Calculated properties

Calculations on C16H12BrMnN2O3S (P-1, #2) with r2SCAN+rVV10 yield a Vzz at the Mn nucleus of 3.81 ×10²¹ V/m², an asymmetry parameter of the electric field gradient at Mn of 0.61, a magnitude of the Mn quadrupole coupling constant of 30.4 MHz, a highest Mn NQR frequency of 8.57 MHz, a Vzz at the S nucleus of -23.3 ×10²¹ V/m² and an asymmetry parameter of the electric field gradient at S of 0.80. With r2SCAN+rVV10, we obtain for C32H16I2N8Sn (P-1, #2) an avg. Bader vol. (Sn) of 11.7 Å3, an avg. Bader vol. (C) of 10.1 Å3, an avg. Bader vol. (N) of 15.3 Å3, an avg. Bader vol. (H) of 7.0 Å3 and an avg. Bader vol. (I) of 52.3 Å3. With DFT-r2SCAN, we obtain for YPd6Sn (P4/mmm, #123) a compression modulus of 151 GPa. With DFT-r2SCAN, we obtain for CmRe2O8 (Fm-3m) a volume per atom of 20 A^3/atom. Calculations on LaPdAl11 (C2/m) with DFT-r2SCAN yield an elastic constant C46 of -9.9 GPa. Calculations on Lu3TaO7 (Pnma, #62) with DFT-HSE06 yield a computed direct band gap of 5.15 eV, a computed E_gap with SO coupling of 5.11 eV and a computed minimum direct band gap with spin-orbit coupling of 5.11 eV. Calculations on C35H24Cu2N2O14 (P-1, #2) with DFT-HSE06 yield a computed direct band gap of 3.98 eV. With DFT-r2SCAN, we obtain for Ba2Pb(AsO4)2 (R-3m, #166) a 4s orbital population per As atom (occupied states) of 0.5, an occupied As 4s band center relative to the valence band maximum of -7.66 eV, a 4p orbital population per As atom (occupied states) of 1.2, an occupied As 4p band center relative to the valence band maximum of -4.23 eV, a 2p orbital population per O atom (occupied states) of 5.1 and an occupied O 2p band center relative to the valence band maximum of -2.02 eV. With DFT-r2SCAN, we obtain for EuAuCd (Pnma, #62) an Au–Cd nearest-neighbor distance of 2.88 Å and a Eu–Au nearest-neighbor distance of 3.17 Å. With r2SCAN+rVV10, we obtain for Mg3BiSb (P-1) a compression modulus of 34 GPa. With DFT-r2SCAN, we obtain for K3Na2TlF6 (C2/m, #12) an effective mass of electrons of 0.92 m0. Calculations on Eu2YbCoC4 (C2/m, #12) with DFT-r2SCAN yield a net magnetization of 0.0 μB per atom. Calculations on ordered Ag3In0.8Al0.2 (P4/mmm, #123) with DFT-r2SCAN yield an interband imaginary permittivity ε″ at 3 eV of 5.8 and an interband imaginary permittivity ε″ at 5 eV of 3.7. Calculations on YPtSi3 (I4mm, #107) with DFT-r2SCAN yield a volume per atom of 17 A^3/atom. With DFT-r2SCAN, we obtain for TiTaCo (Fddd, #70) a magnitude of the Ta quadrupole coupling constant of 1353 MHz, a highest Ta NQR frequency of 266 MHz, a Vzz at the Co nucleus of 3.01 ×10²¹ V/m², an asymmetry parameter of the electric field gradient at Co of 0.38, a magnitude of the Co quadrupole coupling constant of 30.6 MHz and a highest Co NQR frequency of 6.46 MHz. With DFT-r2SCAN, we obtain for Sr3Pd4Si2 (C2/m, #12) an avg. Bader vol. (Sr) of 19.9 Å3, an avg. Bader vol. (Pd) of 24.6 Å3 and an avg. Bader vol. (Si) of 21.8 Å3. With r2SCAN+rVV10 shifted to the HSE06 gap, we obtain for CaPb2P2 (P63/mmc) a long-wavelength refractive index of 3.27, a high-frequency dielectric constant of 10.7, a real part of the complex refractive index at 589 nm of 3.98, a double refraction at long wavelengths of 0.181, a Δn at 589 nm of 0.832 and a threshold energy for direct absorption of 1 per micrometer of 1.23 eV. Calculations on C9H11Cl3N2O5 (P-1) with r2SCAN+rVV10 yield a H–O nearest-neighbor distance of 0.97 Å, a H–N nearest-neighbor distance of 1.04 Å, a C–H nearest-neighbor distance of 1.08 Å, an O–N nearest-neighbor distance of 1.23 Å, a C–O nearest-neighbor distance of 1.24 Å and a C–C nearest-neighbor distance of 1.38 Å. With DFT-r2SCAN, we obtain for ZrNiCu (I4mm, #107) an interband imaginary permittivity ε″ at 0.5 eV of 1.1, an interband imaginary permittivity ε″ at 0.75 eV of 16, an interband imaginary permittivity ε″ at 1 eV of 21, an interband imaginary permittivity ε″ at 1.25 eV of 12, an interband imaginary permittivity ε″ at 1.5 eV of 9.6 and an interband imaginary permittivity ε″ at 2 eV of 24. Calculations on MnCu6Zn5 (Immm) with DFT-r2SCAN yield a volume per atom of 13 A^3/atom. Calculations on BaNb2O6 (C2/m) with DFT-r2SCAN yield an electron mass parallel to the b-axis of 0.60 m0, an effective electron mass at 6° to the a* axis of 1.6 m0 and an electron effective mass at 6° from the c axis of 7.7 m0. With r2SCAN shifted to the HSE06 gap, we obtain for YCoH4 (Cmcm, #63) a long-wavelength refractive index of 2.91, a high-frequency dielectric constant of 8.44, a real part of the complex refractive index at 589 nm of 3.44, a double refraction at long wavelengths of 0.069, a Δn at 589 nm of 0.363 and a threshold energy for direct absorption of 1 per micrometer of 2.08 eV. Calculations on Hf4AuZn (P4/mmm, #123) with DFT-r2SCAN yield a formation energy per atom of -0.3 eV atom⁻¹. With r2SCAN+rVV10, we obtain for NH4F·NH3 (Pca21) an elastic constant C11 of 31.8 GPa, an elastic constant C12 of 19.6 GPa, an elastic constant C13 of 21.4 GPa, an elastic constant C22 of 27.8 GPa, an elastic constant C23 of 19.3 GPa and an elastic constant C33 of 32.8 GPa.